Zr<sub>2</sub>CoSi<sub>3</sub> (#194) by HSE (remark: without LO-TO splitting) => highest optical phonon frequency at Γ 444 1/cm